Simulation summary

| Formula | System | Functional | Remark | Ga 2p binding energy relative to the average for gallium in the defect-free film [eV] |
|---|---|---|---|---|
| amorphous GaZnO_x (Ga/Zn = 5/1) | Ga atom (with a share of the trapped electrons; neighbours O at 1.97, 1.97, 2.04 and 2.08 Å; nearest metal Ga at 2.44 Å; 2.24 Å from the defect) at interstitial H (charge -1; as a hydroxyl; nearest metals Ga at 2.2 Å, Zn at 2.5 Å, Ga at 2.5 Å, Ga at 2.7 Å and Ga at 3.1 Å) | LAK ΔSCF on r2SCAN geometries | not checked against measurements; a learned potential made the glass; metals trap two of the electrons; includes a lasting rearrangement of the glass; without the cell's charged background, about 0.2 eV higher per unit of positive charge | -0.52 |
| amorphous Ga₂O₃ | Ga atom (neighbours O at 1.81, 1.85, 1.88 and 1.92 Å; nearest metal Ga at 2.99 Å; 1.99 Å from the defect) at an O vacancy (charge +2; the missing O was bonded to 3 Ga; nearest metals Ga at 2.0 Å, Ga at 2.2 Å, Ga at 2.6 Å, Ga at 3.1 Å and Ga at 3.4 Å) | HSE06 ΔSCF on r2SCAN geometries | not checked against measurements; a learned potential made the glass; without the cell's charged background, about 0.2 eV higher per unit of positive charge | 0.69 |